| Compound | Theory | Highest phonon frequency [cm-1] | Highest longitudinal phonon frequency at gamma [cm-1] | Mean phonon frequency [cm-1] | Debye temperature of the mean phonon frequency [K] | Widest phonon gap [cm-1] | Zero point energy [meV/atom] |
|---|---|---|---|---|---|---|---|
| matlockite-type GdOCl | DFT (r2SCAN) | 586 | 557 | 241 | 461 | 93 | 44.7 |
| olivine LiInGeO4 | DFT (r2SCAN) | 854 | 854 | 371 | 711 | 66 | 68.9 |